[AM05] rhombohedral KNbO3, +1.6% equibiaxial strain in (11-20): E(ε) − E(0) = 4.930 meV/atom, mean in-plane stress σ_∥ (positive = tensile) = 3.663 GPa
[r2SCAN meta-GGA] cotunnite HfO2 in Pnma, uniaxial strain ∥ [010]: -1%: E(ε) − E(0) = 0.902 meV/atom, σ_uniaxial (tensile > 0) = -2.936 GPa
[SevenNet-l3i5 (machine-learned potential)] D022 Pd3V, [100]–[001] shear strain: +3%: E(ε) − E(0) = 3.437 meV/atom, tangential stress = 2.494 GPa
[MACE-MPA-0+D3(BJ) (machine-learned potential)] AlSSi in R-3m, -0.75% equibiaxial strain in (0001): E(ε) − E(0) = 0.845 meV/atom, mean in-plane stress σ_∥ (positive = tensile) = -0.891 GPa